DFT results

Zn<sub>3</sub>Mg<sub>2</sub>STe<sub>4</sub> (R3m), keeping the Cd<sub>3</sub>Mg<sub>2</sub>STe<sub>4</sub> lattice; DFT (r2SCAN); lowest optical phonon at the zone centre (negative if imaginary): -36.55 cm⁻¹
K3SbTe4 (I-43m); DFT (r2SCAN) (remark: without LO-TO splitting); top optical phonon: 188 cm-1
tungstic oxide (P-42<sub>1</sub>m), biaxially strained by -2.25% in the (100) plane; rVV10 (remark: doubtful: the cells may differ in a second way, such as a distortion that only some of them made, so their differences needn't come from the stated change); computed band gap: 1.4 eV; vs observed: unstrained WO3 (P21/c): band gap 2.62 eV
Li<sub>4</sub>AgCl<sub>5</sub> (R3m); DFT (r2SCAN); computed smallest direct gap: 3.204 eV
SrGeNb<sub>2</sub>O<sub>8</sub> (C2/m), biaxially strained by -1% in the (001) plane; hybrid DFT (HSE06) (remark: without LO-TO splitting); top optical phonon: 946 cm-1
Sr2MnSeO6 (I4/m); r2SCAN+rVV10 (remark: not the ground state); largest spin moment on one atom: 2.758 μB
h-BN (P63/mmc), at 4 GPa; r2SCAN0 (remark: doubtful: the step to a band edge, which was taken from another method's bands, may not hold here); computed band gap: 6.6 eV; vs observed: BN (hexagonal, P63/mmc) at ambient pressure: band gap 6.4 eV (approximate)
CdGaAlSSe<sub>3</sub> (P1), biaxially strained by +2% in the (001) plane; SevenNet-0 (machine-learned potential); lowest optical phonon at the zone centre (negative if imaginary): 60.14 cm⁻¹
AlBN<sub>2</sub> (Pmc2<sub>1</sub>), under 2 GPa pressure; M05; computed smallest direct gap: 7.118 eV
V4Cr (I4/m); HSEsol; density of states within about 0.2 eV of the Fermi level: 0.969 states/eV per atom
Ti<sub>6</sub>ZnSn<sub>2</sub> (P-62m); PET-MAD-S 1.6 (machine-learned potential) (remark: doubtful: it relaxed to a cell whose proportions differ from the given one's by over 8%); elastic constant C44: 81.08 GPa; Poisson's ratio (Hill average): 0.348; longitudinal speed of sound in a polycrystal: 5.009 km/s; transverse speed of sound in a polycrystal: 2.418 km/s; elastic Debye temperature: 309.2 K
ScCoFeGe2 (F222); PBEsol+DMFT; largest lasting moment of a d shell in the paramagnet: 0.318 μB; largest instantaneous moment of a d shell: 1.746 μB; mass enhancement of the quasiparticles: 1.321
Zn<sub>2</sub>Mg<sub>2</sub>SeTe<sub>3</sub> (R3m), under uniaxial strain of -2% in the [11-20] direction; AM05; volume: 29 Å³/atom
BaSr2SiO5 (Fmmm); rigid-ion Morse (force field); elastic Debye temperature: 346.9 K
AuCu (I41/amd); DFT (PBEsol); density of states within about 0.2 eV of the Fermi level: 0.286 states/eV per atom; mean Fermi velocity: 11.17 10⁵ m/s; Drude plasma energy (mean over directions): 8.045 eV; Drude plasma energy (in the basal plane): 7.737 eV; Drude plasma energy (along c): 8.628 eV; resistivity times mean free path, ρλ (mean over directions): 8.514 10⁻¹⁶ Ω m²
Sc<sub>2</sub>Zr<sub>2</sub>BiSb (I4mm); DFT (r2SCAN); density: 7.058 g/cm³; mean distance to the nearest neighbour: 2.974 Å; lattice constant a: 4.202 Å; lattice constant c: 16.07 Å; mean distance from the Zr site to its 12 nearest neighbours: 3.186 Å
NaVCl<sub>6</sub> (R-3); DFT (PBEsol) (remark: doubtful); mean electronic relative permittivity: 5.539; long-wavelength refractive index (mean over directions): 2.353
InAlO<sub>3</sub> (R3m), under uniaxial strain of +0.5% in the [11-20] direction; DFT (r2SCAN); lowest optical phonon at the zone centre (negative if imaginary): 188.3 cm⁻¹; mean lattice thermal conductivity at 300 K: 28.99 W/(m K); lattice thermal conductivity across the c axis at 300 K: 30.87 W/(m K); lattice thermal conductivity along the c axis at 300 K: 25.23 W/(m K); mean lattice thermal conductivity at 300 K with a single isotope of each element: 29.05 W/(m K)
Pd<sub>3</sub>In (Pm-3m); DFT (LDA); density of states within about 0.2 eV of the Fermi level: 0.852 states/eV per atom; mean Fermi velocity: 3.410 10⁵ m/s
MgCd<sub>3</sub>STe<sub>3</sub> (R3m); PBEsol+U; hole mass (harmonic mean over directions): 0.188 m_e
Na<sub>2</sub>MoO<sub>2</sub>S<sub>2</sub> (C2/c); HSE12s; bulk modulus: 21 GPa
Cd<sub>3</sub>SnSe<sub>4</sub> (I-42m), under uniaxial strain of -2% in the [100] direction; MACE-MPA-0 (machine-learned potential); volume: 33 Å³/atom
LaWN3 (Pm); DFT (PBEsol); density of states within about 0.2 eV of the Fermi level: 0.034 states/eV per atom
YRhIn<sub>2</sub> (Cmcm), biaxially strained by +1.6% in the (100) plane; CHGNet 0.3.0 (machine-learned potential); lowest optical phonon at the zone centre (negative if imaginary): 41.04 cm⁻¹